Calculations on the reaction GaCl(g) → GaCl* (adsorption of a growth species) on InP (001) (clean, 2x4 mixed-dimer reconstruction) (surface supercell of 2.77 nm²) with ωB97M-V//r2SCAN+rVV10 (remark: not checked against measurements; a bond of the slab itself opens) yield an E_ads (negative for exothermic adsorption) of -1.17 eV.
Calculations on F at an interstitial site (F_i) in Ge-I (at the measured lattice, charge +1, C2 symmetry) with RPBE yield an average F–Ge bond length (2 bonds of the defect F, 64-site supercell, single k-point) of 1.950 Å.
Calculations on O at the coincidence interface of Ir(111) with Ta-terminated WC-type TaN(0001) (most stable site, one solute atom per 1.02 nm², matched at 16:13 surface cells, rotated by 13.9°, TaN strained by 2.7% and 2.7%) with r2SCAN meta-GGA (remark: an idealized interface, with no sites tried inside the TaN) yield a distance between the oxygen solute and its closest tantalum neighbor of 1.97 Å, a distance between the oxygen solute and its closest nitrogen neighbor of 2.51 Å, a Bader partial charge of the O impurity atom of -1.23 e, a Hirshfeld magnetic moment of the O solute of 0.00 μB and an oxygen solute atomic volume from Voronoi analysis of 11.1 Å³.
Calculations on C3H6NO2⁻ dissolved in water (singlet; ligand, in any protonation state: β-alaninate) with B3LYP-D4/C-PCM with no outer waters yield a r(N–H) for the most positive H of 1.021 Å and a zero-point vibrational energy of 248.9 kJ mol⁻¹.
With r2SCAN + Boltzmann transport with a constant mean free path, we obtain for Ni3Sn-type AlLa3 (space group P63/mmc) (r²SCAN geometry) (remark: this method missed its lab check) a Hall carrier density at 295 K from the absolute value of the average Hall coefficient of 5.34 ×10²² cm⁻³ and a Hall mobility at 295 K divided by the mean free path in nm of 0.782 cm2/V·s.
With HSE06 ΔSCF on r2SCAN+rVV10 geometries, we obtain for a Zr atom (bonded to 4 Cl, and to O of the surface) of intact adsorbed ZrCl4 on pristine MgO (100) facet (adsorbed at an areal density of 0.71/nm²) (remark: its lab check passed, but had no case like this; its calibration, in a metal, may not carry over; a bond of the surface opens; less sure, as electrons probably drifted into a level that the hole pulls down; less sure for a transition metal in a compound) a BE(Zr 3d5/2) relative to E_vac of the surface prior to adsorption (single-line experimental calibration) of 186.95 eV.
Calculations on one Kr atom in amorphous SiO2 of low density with transition-state theory on r2SCAN+rVV10 (remark: not checked against measurements; the glass is a bond-switching model; may hold only below about 10^5 Pa; uncertain by an order of magnitude or more; a real film may be far more permeable) yield a lg P at 25 °C (permeability P in mol/(m·s·Pa), dilute permeant, median over 5 cells) of -16.5.
Calculations on O_i near the a-HfO2/a-InGaZn4O7 interface (defect 7.1 Å deep in amorphous InGaZn4O7 from interface 1, attached to 1 In, 1 O and 1 Zn when its charge is 0, to 1 Ga, 1 In and 1 Zn when it is -2) with HSE06 hybrid DFT (remark: one site in one model; a metastable level; the defect moves or rebonds away from this site; not converged with the cell's size; this method missed its lab check; includes rebonding) yield an energy of the vertical -1 → -2 charge transition level measured from the valence band edge of amorphous InGaZn4O7 of 3.09 eV, a reorganisation energy released in charge state -2 after vertical charge transition from -1 of 1.79 eV, an energy of the vertical -2 → -1 charge transition level measured from the valence band edge of amorphous InGaZn4O7 of 0.32 eV, a reorganisation energy released in charge state -1 after vertical charge transition from -2 of 0.98 eV and an offset ΔQ of the potential energy minima in the configuration coordinate diagram, -1/-2 of 5.6 amu^½ Å.
With r2SCAN-D4//ωB97X-D3(BJ), we obtain for gaseous RhI3⁻ (quartet, anion of: rhodium triiodide) (remark: a ground state's spin is unsure) an electronic energy difference E(doublet) − E(quartet) of 0.12 eV.
With r2SCAN+rVV10 on rescaled r2SCAN geometries, we obtain for the V_Al–H complex in Al2Au (space group Fm-3m) (H coordination: 1 Au + 1 Al, incl. E_f of the Al vacancy, μ_H from H2(g), μ_Al from elemental Al) (remark: not checked against measurements) an energy of solution ΔE_sol (ZPE not included) of 2.28 eV and a ΔE_sol (with r2SCAN ZPE correction) of 2.30 eV.
Calculations on an O atom (bonded to 1 In and 2 Ga; 3.45 Å from the defect) at an O vacancy (charge 0; the missing O was bonded to 1 In and 2 Ga; nearest metals Ga at 1.6 Å, Ga at 1.9 Å, In at 2.0 Å, Ga at 3.2 Å and In at 3.2 Å) in a-InGaO (In:Ga = 3:1) with HSE06 on r2SCAN geometries (remark: such values missed their lab check; a learned potential made the glass) yield a ¹⁷O C_Q of 6.26 MHz.
With optB88-vdW//r2SCAN+rVV10, we obtain for bis(ethylcyclopentadienyl)ruthenium adsorbed on a full inhibitor layer of trichloro(propyl)silane (bound by Si(nPr)Cl3 → SiC3H7Cl* + 2 Cl*; 1.3 per nm²), less one molecule per cell, on bare Ru(0001) (1.57 nm² cell) (remark: not checked against measurements) a molecular E_ads, negative for exothermic adsorption of -2.39 eV.
Calculations on SiI4 adsorbed on Co/Si-terminated CoSi(100) with optB88-vdW//rev-vdW-DF2 (remark: the same calculation in rev-vdW-DF2 missed its lab check on binding energies; an adsorbate has partly split) yield an adsorption Gibbs free energy ΔG_ads(T, p) at T = 200 °C and p = 10 Pa, harmonic approximation of -2.18 eV, an adsorption Gibbs free energy ΔG_ads(T, p) at T = 300 °C and p = 10 Pa, harmonic approximation of -1.92 eV and an adsorption Gibbs free energy ΔG_ads(T, p) at T = 400 °C and p = 10 Pa, harmonic approximation of -1.67 eV.
Calculations on P-doped SiGe (F-43m, 7.3×10²⁰ cm⁻³, 3.12% of Ge sites substituted) (periodically doped ordered alloy, neutral impurities, r2SCAN cell parameters from before doping, excluding SOC) with LAK on r2SCAN geometries (remark: not checked against measurements) yield a cell volume times rms matrix element of the dopant potential between conduction states separated by 0.57 Å⁻¹ and lying 0.04 eV from the band edge of 4 eV Å³.
Calculations on an O atom (bonded to 1 Al at 1.77 Å and 2 Hf at 2.12 to 2.16 Å; bonded to the added Al; 2.1 Å into the amorphous HfO2 from the electrode's outer plane) at Al on Ti's site (0.9 Å outside the electrode's outer plane) in a stack of amorphous HfO2 between TiN(001) electrodes with 5.2 more O per nm² with PBEsol ΔSCF on r2SCAN geometries (remark: atoms' shifts narrowly missed their lab check; one small model of the interface; the stack has a lower, rebuilt form; includes a wider rearrangement of the stack; atoms move off their sites; the shift's zero is unsure by a few tenths of an eV) yield an O 1s core-level shift relative to the mean binding energy 3 to 5.5 Å from the metal in defect-free amorphous HfO2 of -0.04 eV, an initial-state O 1s binding-energy shift with respect to the mean peak position 3–5.5 Å from the metal in amorphous HfO2 without the defect of -0.16 eV and a final-state component of the O 1s CLS vs. the mean line in defect-free a-HfO2 at 3–5.5 Å from the metal of 0.12 eV.
With B2GP-PLYP-D3(BJ)//ωB97X-D3(BJ), we obtain for the gas-phase ion-pair formation e⁻ + IrOCl → IrO⁺ + Cl⁻ + e⁻ (remark: not checked against measurements) a thermochemical threshold Eth(0 K) of 10.21 eV.
Calculations on gaseous W(CF3)Cl5 (name: pentachloro(trifluoromethyl)tungsten) with ωB97M-V without VV10//ωB97X-D3(BJ) yield a permanent dipole moment of 1.49 D.
Calculations on HCOOH on O/Mo(110) at an O precoverage of 10.7 atoms/nm² (A = 1.12 nm²) with rev-vdW-DF2 (remark: the layer rearranges into a lower form than its reference) yield a d(O_ads–Mo_surf), shortest of 2.20 Å, a max. O-C bond length (adsorbate) of 1.28 Å, an intra-adsorbate C–H bond length of 1.10 Å and an intra-adsorbate O–H bond length of 1.06 Å.
With LAK on r2SCAN geometries, we obtain for an In atom (bonded to 5 O and 1 H; to 6 O without the defect; 2.00 Å from the defect) at an O vacancy holding two H (charge 0; as two H on metals; the missing O was bonded to 3 In and 1 Zn; nearest metals In at 2.1 Å, In at 2.1 Å, In at 2.1 Å, In at 3.3 Å and In at 3.8 Å) in amorphous In-Ga-Zn oxide (In:Ga:Zn = 4:1:1) (remark: such values missed their lab check, which had only other elements; a learned potential made the glass; includes a lasting rearrangement of the glass) a ¹¹⁵In C_Q of -116 MHz.
Calculations on P on S's site beside a vacancy of S in the same plane in free-standing monolayer 2H-MoS2 with HSE06 hybrid DFT (remark: a lower bound, as the guest's own compounds aren't counted; not checked against measurements) yield an E_f (q = 0), Mo-rich, μ_P from black P of 1.94 eV and an E_f (q = 0), S-rich, μ_P from black P of 4.86 eV.
With r2SCAN + defect scattering theory, we obtain for a Si-on-Ti antisite defect (Si_Ti) in TiSi2 (space group Cmcm) (remark: not checked against measurements) a Δρ0,avg/c in the dilute limit of 42.3 μΩ cm per at.%, a Δρ0,a/c in the dilute limit of 28.6 μΩ cm per at.%, a b-axis residual resistivity per atomic percent in the dilute limit of 75.0 μΩ cm per at.% and an out-of-plane (c-axis) residual resistivity per at.%, dilute limit of 23.2 μΩ cm per at.%.
Calculations on the reaction O-H* + O-SiH(NMe2)2* → (O)2SiH(NMe2)* + HNMe2 (later ligand exchange; following O-H* + SiH(NMe2)3 → O-SiH(NMe2)2* + HNMe2; the grafted Si is bonded to one O of the surface) on OH-terminated amorphous InGaZnO4 (6.9 OH/nm²) (surface supercell of 1.16 nm²) with RPBE//r2SCAN+rVV10 (remark: r2SCAN+rVV10 missed its lab check on barriers; may be largely strain; one patch of a glass that a learned potential made) yield an activation barrier of 1.33 eV, a reverse barrier from the adsorbed products of 0.77 eV and a max(Ej − Ei) over all states i and later states j of the reaction path, including the desorbed state of 1.43 eV.
Calculations on the B impurity in the coherent twin boundary (Σ3 [1-10](111) symmetric tilt) of FCC Ir (interstitial solute, N/A = 3.12 nm⁻²) with r2SCAN + Landauer transport (remark: this method missed its lab check on pure metals' clean boundaries; the solute hardly binds there; the solute's site lies off the boundary plane; may not be converged) yield an increase in resistance-area product over the clean boundary of 0.0762 fΩ m², a resistance-area product of 0.174 fΩ m², an average probability of electron reflection of 24.8 % and a Landauer conductance per unit cross-sectional area of 1.425 ×10¹⁵ S/m².
Calculations on a single Pt adatom on a pseudomorphic Ag monolayer on Pt(111) with DFT (PBEsol) (remark: not checked against measurements; the added element's arrangement is assumed) yield a hopping barrier along the easiest diffusion direction of 0.092 eV.
With binary-encounter-Bethe (BEB) theory on Hartree-Fock orbitals with an ωB97M-V threshold, we obtain for gaseous Al(EtCp) (name: (ethylcyclopentadienyl)aluminium) (remark: not checked against measurements) a Maxwellian-averaged ionization rate coefficient at an electron temperature of 2 eV of 1.3e-15 m³/s, a Maxwellian-averaged ionization rate coefficient at an electron temperature of 3 eV of 7.5e-15 m³/s, a Maxwellian-averaged ionization rate coefficient at an electron temperature of 5 eV of 3.7e-14 m³/s and a Maxwellian-averaged ionization rate coefficient at an electron temperature of 10 eV of 1.6e-13 m³/s.
With rev-vdW-DF2, we obtain for the band of the Si-N stretch of NH bonded to Al and Si (mixed with the skeletal bend at Si bonded to three C and N; bend of NH bonded to three Al; one mode per cell) at the reacting site after the step N-H* + SiMe3(NMe2) → N-SiMe3* + HNMe2 on AlN(10-10), with one NH2 on each top Al and one H on each top N (0.9 nm² cell) (remark: not checked against measurements; the product may have lower forms) an integrated IR absorption intensity per cell, polarised along the surface normal of 61 km/mol.
With HSE06 on r2SCAN+rVV10 geometries, we obtain for a parallel bilayer of WS2 in AbA BcB stacking (at -2% biaxial strain, sites lettered from the bottom, anions in capitals) (remark: not checked against measurements) a VB1–VB2 splitting at K of 47 meV and a site-averaged interlayer electrostatic potential difference φ_upper − φ_lower of -41.1 mV.
Calculations on an O atom (in C10H14IrO4; bonded to C; accepting 2 H bonds from O) of the adsorbed product of the step O-H* + Ir(acac)3 → O-Ir(acac)2* + Hacac on hydroxylated α-Al2O3(0001) termination with 15.3 μ-OH/nm² (adsorbed at an areal density of 0.73/nm²) with PBEsol ΔSCF on r2SCAN+rVV10 geometries (remark: its lab check passed, but had no case like this; the product may have lower forms) yield a BE(O 1s) relative to E_vac of the surface prior to adsorption (single-line experimental calibration) of 534.89 eV and an O 1s CLS relative to the substrate component of 0.55 eV.
With ωB97M-V//ωB97X-D3(BJ), we obtain for the gas-phase dissociation Si(OH)(OtBu)2 → Si(OH)(OtBu) + OtBu (remark: not checked against measurements) a bond strength (BDE, 0 K) of 2.76 eV.
Calculations on the etch step (*Si)2(*SiCl)SiCl + HCl(g) → (*Si)(*SiCl)SiCl2 + *SiH (HCl breaking the Si-Si back bond; biaxially strained by +2%) on silicon (100) surface in the 2×1 reconstruction with one chlorine atom at each end of every dimer (in-plane cell area of 1.23 nm²) with r2SCAN+rVV10 (remark: not checked against measurements) yield an adsorption energy E_ads before reaction (negative = exothermic) of -0.16 eV and a reaction energy from separated reactants to product of 0.00 eV.
With rev-vdW-DF2 on r2SCAN+rVV10 geometries, we obtain for the reaction Si-CH3 + HF → Si-F + CH4 of one molecule with one Si-CH3 bond in hydrogenated amorphous silicon carbide (SiC:H) with 42% H (modelled as Si40C44H60) (at one 1.88 Å bond picked as typical, with the attacked Si bonded to 1 H and 3 C, and the leaving C to 3 H and 1 Si at angles of 109°, 111° and 115° to the bond) (remark: the same calculation in r2SCAN+rVV10 missed its lab check on reaction energies; the glass is a bond-switching model) an energy change on reaction (starting from the free gas and the empty glass, by-product lost to the gas phase, negative if energetically favoured) of -1.60 eV.
With ωB97M-V//ωB97X-D3(BJ), we obtain for the gas-phase fragmentation [Pt(CO)3(PH3)]⁺ → [Pt(CO)3]⁺ + PH3 (remark: not checked against measurements) a reaction energy for dissociation at 0 K of 1.37 eV.